TiW₂ (Fmmm, no. 69) by LDA → near-Fermi-level density of states (DOS, window half-width ≈ 0.2 eV) 0.987 states/eV per atom, mean Fermi speed 4.633 10⁵ m/s